{"compound": "gas-phase dissociative electron attachment e⁻ + SnH3(OiPr) → SnH2(OiPr)⁻ + H", "method": "r2SCAN-D4//ωB97X-D3(BJ)", "remark": "not checked against measurements", "0 K thermochemical limit for the reaction [eV]": 0.85}
{"compound": "alpha-aluminum oxide", "space_group": "R-3c", "system": "interstitial Zn atom (Zn_i), best-case growth conditions for incorporation, μ_Zn = 0 eV with the elemental standard state as zero", "method": "r2SCAN with HSE06 band edges", "remark": "a lower state may be missing; not checked against measurements", "formation energy in the +2 charge state with the Fermi level at the valence band maximum [eV]": -2.84, "formation energy in the +1 charge state with the Fermi level at the valence band maximum [eV]": 3.95, "formation energy in the 0 charge state with the Fermi level at the valence band maximum [eV]": 10.52, "formation energy in the -1 charge state with the Fermi level at the valence band maximum [eV]": 18.27, "formation energy in the -2 charge state with the Fermi level at the valence band maximum [eV]": 25.88, "formation energy in the -3 charge state with the Fermi level at the valence band maximum [eV]": 34.71}
{"compound": "diamond cubic Si", "space_group": "Fd-3m", "system": "interstitial Mo, neutral, 1e20 defects/cm³", "method": "PBEsol (partly with r2SCAN force constants) + T-matrix and Boltzmann transport", "remark": "the same calculation in r2SCAN missed its lab check; from a small supercell, whose images affect the defect strongly", "defect contribution to the mean phonon scattering rate at 1 THz [ns⁻¹]": 0.43, "defect contribution to the mean phonon scattering rate at 1.5 THz [ns⁻¹]": 2.6, "defect contribution to the mean phonon scattering rate at 2 THz [ns⁻¹]": 10, "defect contribution to the mean phonon scattering rate at 3 THz [ns⁻¹]": 120, "defect contribution to the mean phonon scattering rate at 4 THz [ns⁻¹]": 150, "defect contribution to the mean phonon scattering rate at 6 THz [ns⁻¹]": 210}
{"compound": "cubic diamond (carbon)", "system": "substitutional F impurity (F_C), uncharged, spin moment 1 μB per defect, 1e20 defects per cm³", "method": "HSE06 (partly with r2SCAN force constants) + T-matrix and Boltzmann transport", "remark": "the same calculation in r2SCAN missed its lab check; leaves out scattering by the defect's spin or reorientation; from a small supercell, whose images affect the defect strongly", "κL (300 K, defect mass perturbation only) [W/(m·K)]": 1830, "κ_lat at 300 K with the defect modeled as a pure force-constant perturbation [W/(m·K)]": 768}
{"compound": "N vacancy near the interface of a Si3N4 layer on the polar faces of Al0.25Ga0.75N", "system": "3.4 Å into the amorphous Si3N4 from interface 1, the metal face, (0001), of Al0.25Ga0.75N against Si3N4, at a site bonded to 3 Si, Fermi level at the VBM of Al0.25Ga0.75N, against N2 molecules", "method": "HISS", "remark": "one site in one model; includes a wider rearrangement of the stack; not checked against measurements", "ΔHf (q = 0) [eV]": 5.76, "ΔHf (q = -1) [eV]": 9.31}
{"compound": "non-crystalline SiO2 with 4.1 surface OH groups per square nanometer", "system": "reaction O-H* + Hf(MeCp)2Me2 → O-Hf(MeCp)2Me* + CH4 (Hf(MeCp)2Me2 = dimethylbis(methylcyclopentadienyl)hafnium) at a full inhibitor layer of acetic acid (bound by AcOH + OH* → C2H3O2* + H2O; 3.4 per nm²), less one molecule per cell,, A = 1.45 nm² per cell", "method": "r2SCAN+rVV10", "remark": "not checked against measurements; an unconfirmed saddle; one patch of a glass that a learned potential made; the slab has a lower form", "TS energy relative to separated reactants [eV]": -0.11, "activation energy Ea referenced to the adsorbed state [eV]": 0.69, "change in transition-state energy due to the inhibitor (inhibited − uninhibited, most favorable site on each) [eV]": 0.41}
{"compound": "amorphous organosilicate dielectric (SiCOH) containing one -CH3 group per silicon atom (simulated as Si22C22O33H66)", "system": "one H2O molecule, most stable location in one simulation box, center-to-nearest-atom distance in undisturbed glass: 2.04 Å, shortest contact: H···O 1.90 Å", "method": "PBE0-D3(BJ) on r2SCAN+rVV10 geometries", "remark": "not checked against measurements; the glass is a bond-switching model", "dissolution energy (referenced to the free gas, negative if favorable) [eV]": -0.50}
{"compound": "amorphous ternary oxide containing indium and zinc in a mole ratio of 5 to 1", "system": "O atom (neighbours Zn at 1.98 Å (which has 4 O), In at 2.09 Å (6 O), In at 2.14 Å (4 O), In at 2.58 Å (5 O); 3.72 Å from the defect) at an O vacancy holding two H (charge 0; as two H on metals; the missing O was bonded to 4 In and 1 Zn; nearest metals Zn at 1.7 Å, In at 2.4 Å, In at 2.6 Å, In at 2.7 Å and In at 2.7 Å)", "method": "HSE06 on r2SCAN geometries", "remark": "such values missed their lab check; a learned potential made the glass; the sign means little, as η is near 1", "¹⁷O quadrupole coupling C_Q (eQV_zz/h) [MHz]": 3.80, "electric field gradient asymmetry parameter": 0.93}
{"compound": "bare Ir(111) surface", "system": "Br atom (bonded to 2 Ir of the surface; one of 2 alike) of reacted SiBr4 (split into Br2Si (on Ir) and 2 × Br (on Ir)), adsorption density 0.98 nm⁻²", "method": "r2SCAN ΔSCF on r2SCAN+rVV10 geometries", "remark": "its lab check passed, but had no case like this; other products may be lower", "Fermi-referenced Br 3d5/2 XPS binding energy calibrated to a single measured peak [eV]": 68.55}
{"compound": "amorphous Ga2O3", "system": "O atom (bonded to 3 Ga at 1.80 to 1.92 Å) (the lower in coupling of 2 such), defect-free, quenched sample 2", "method": "LAK on r2SCAN geometries", "remark": "such values missed their lab check; a learned potential made the glass", "¹⁷O quadrupole coupling C_Q (eQV_zz/h) [MHz]": 4.01}
{"compound": "t-phase HfO2 (P42/nmc) with 12.5% Lu (cation-site basis) and 3.12% compensating O vacancies (O-site basis)", "system": "unstressed, disorder represented by a single Hf28Lu4O62 quasirandom cell", "method": "DFT-PBEsol", "remark": "the same calculation in r2SCAN+rVV10 missed its lab check; the tetragonal cell is distorted, and is tetragonal only on average", "one third of the trace of the static dielectric tensor at fixed strain": 39.3, "lowest principal static dielectric constant at constant strain": 23.4, "middle eigenvalue of the static dielectric tensor at fixed strain": 37.1, "ε_max^S (static, largest principal value)": 57.3}
{"compound": "(001)-(2×1) surface of Ge, clean away from the reaction site", "system": "reaction C(CH3)3* → H* + CH2C(CH3)2(g) (β-hydride elimination; the group's β H atom goes to a surface Ge atom that is two bonds from its site) at the two atoms of one dimer (Ge-C(CH3)3 and Ge-H), A = 2.56 nm² per surface cell", "method": "HSE06-D3(BJ)//r2SCAN+rVV10", "remark": "not checked against measurements", "reaction barrier [eV]": 2.10, "reverse reaction barrier relative to the adsorbed product state [eV]": 1.17}
{"compound": "D023 Al3Zr", "space_group": "I4/mmm", "system": "r2SCAN structure", "method": "r2SCAN + Boltzmann transport with a constant mean free path", "remark": "not checked against measurements", "transverse orbital magnetoresistance ratio averaged over three axes for field times mean free path of 100 T nm [%]": 1.2, "transverse orbital magnetoresistance ratio averaged over three axes for field times mean free path of 1000 T nm [%]": 41, "orbital LMR at B × MFP = 100 T nm (mean of three axes) [%]": 0.56, "orbital LMR at B × MFP = 1000 T nm (mean of three axes) [%]": 20}
{"compound": "polar orthorhombic HfO2 (S.G. 29, Pca21), 1.56% O site vacancies, uncompensated", "system": "lattice-matched to the (111) plane of the polar phase at +2% biaxial strain, in its own lowest-energy orientation, Hf32O63 supercell", "method": "DFT-r2SCAN", "remark": "not checked against measurements", "energy relative to the polar orthorhombic Pca2_1 film [meV per formula unit]": 0.0}
{"compound": "anatase TiO2 supercell of 8 formula units with 1 Ga and 1 P substituting for Ti", "system": "lowest-energy configuration found, zero stress, space group P1", "method": "r2SCAN+rVV10", "remark": "not checked against measurements", "O-projected weight of the valence band edge": 0.95, "Ti-projected weight of the valence band edge": 0.05, "Ti-projected weight of the conduction band edge": 0.97}
{"compound": "monoclinic β polymorph of Ga2O3 (C2/m) with Ga-site Hf doping (site fraction 4.17%, dopant density 1.6×10²¹/cm³)", "system": "periodic supercell, dopant charge state q = 0, site next to 6 O, undoped r2SCAN cell parameters, site point group m, SOC not included", "method": "HSE06 on r2SCAN geometries", "remark": "this method missed its lab check", "a-axis optical mass m*_opt (undoped host, rigid bands, same electron concentration) [m_e]": 0.482, "electron optical effective mass along b from the rigid bands of the pristine host at equal carrier density [m_e]": 0.460, "optical effective mass perpendicular to the ab plane of the undoped host in the rigid-band approximation at the same electron concentration [m_e]": 0.457}
{"compound": "cyclo[C(CHCH2)CHCHCHCH](ads) + O(ads) → cyclo[C(CHCH)CHCHCHCH](ads) + OH(ads) on Mo(110)", "method": "harmonic transition-state theory on rev-vdW-DF2", "remark": "this method missed its lab check on barriers", "log₁₀(k1/s⁻¹), forward step, per site with θ = 1 for each adsorbed reactant, T = 200 °C": 0.1, "log₁₀(k1/s⁻¹), forward step, per site with θ = 1 for each adsorbed reactant, T = 300 °C": 2.3, "log₁₀(k1/s⁻¹), forward step, per site with θ = 1 for each adsorbed reactant, T = 400 °C": 3.9, "log₁₀(k_−1/s⁻¹), reverse step, per site with θ = 1 for each reacting adsorbate, T = 300 °C": 8.3}
{"compound": "CF2 on the bare TiN(100) surface", "system": "not dissociated, surface concentration 0.86E14 cm-2", "method": "r2SCAN+rVV10", "deformation energy of the surface [eV]": 0.50, "adsorbate preparation energy [eV]": 0.72, "interaction term of the adsorption energy, with adsorbate and surface in their deformed geometries [eV]": -3.63, "dispersion component of the adsorption energy from the nonlocal correlation functional [eV]": -0.22, "ZPE change on adsorption [eV]": 0.07, "highest harmonic wavenumber of the adsorbate [1/cm]": 1062}
{"compound": "gaseous tBuOH⁺", "system": "doublet, cation of: tert-butanol", "method": "ωB97X-D3(BJ)", "minimum Hirshfeld group charge q(CH3) [e]": 0.17, "most positive CH3 group charge (Hirshfeld) [e]": 0.32, "stockholder (Hirshfeld) charge on the C atom that carries no H [e]": 0.14, "Hirshfeld partial charge on the OH unit [e]": 0.20, "min. Hirshfeld spin pop., single CH3 unit": 0.06, "highest Hirshfeld spin population among the CH3 groups": 0.41}
{"compound": "the gas-phase reaction BF3(NMe3) → BF3 + NMe3", "method": "a collision-limit estimate on ωB97M-V//PBE0-D3(BJ)", "remark": "not checked against measurements", "upper bound on log10(k∞/s⁻¹) at 200 °C": 5.6, "upper bound on log10(k∞/s⁻¹) at 300 °C": 7.8, "upper bound on log10(k∞/s⁻¹) at 400 °C": 9.4}
{"compound": "Σ9 (111)/(-1-15)[1-10] asymmetric tilt grain boundary in fluorite NiSi2", "method": "PBEsol + Landauer transport", "remark": "the same calculation in r2SCAN missed its lab check on pure metals' clean boundaries; a lower structure may exist", "ASR (area-specific resistance) [fΩ m²]": 4.84, "electron reflection coefficient R (mean), (111) side incidence [%]": 75.1, "electron reflection coefficient R (mean), (-1-15) side incidence [%]": 72.8, "area-normalized Landauer conductance [×10¹⁵ S/m²]": 0.1528}
{"compound": "a-InGaZnO4 cooled at a rate of 3 × 10¹² K/s", "system": "O atom (bonded to 1 In, 1 Ga and 1 Zn; to 2 In, 1 Ga and 1 Zn without the defect; 2.66 Å from the defect) at an O vacancy (charge 0; the missing O was bonded to 1 In, 1 Ga and 2 Zn; nearest metals Zn at 1.4 Å, Zn at 1.7 Å, In at 2.3 Å, Ga at 2.7 Å and Ga at 3.1 Å)", "method": "LAK on r2SCAN geometries", "remark": "such values missed their lab check; a learned potential made the glass; includes a lasting rearrangement of the glass; the sign means little, as η is near 1", "¹⁷O quadrupole coupling C_Q (eQV_zz/h) [MHz]": -4.41}
{"compound": "pristine Ru(0001)", "system": "reaction [C4H9S]* + TiCl4 → Cl* + [C4H9S]TiCl3 at a full inhibitor layer of butanethiol (bound by BuSH → C4H9S* + ½ H2; 5.7 per nm²), A = 1.57 nm² per cell", "method": "optB88-vdW//r2SCAN+rVV10", "remark": "not checked against measurements; from a constrained structure, not a true saddle; the top may be a constrained point on the way into the layer", "TS energy relative to separated reactants [eV]": 1.81}
{"compound": "amorphous In-Ga-Zn oxide (In:Ga:Zn = 1:3:2)", "system": "O atom (bonded to 1 In and 3 Zn at 1.97 to 2.12 Å), defect-free, quenched sample 1", "method": "DFT-r2SCAN", "remark": "such values missed their lab check; a learned potential made the glass", "¹⁷O quadrupole coupling C_Q (eQV_zz/h) [MHz]": 1.44, "electric field gradient asymmetry parameter": 0.38}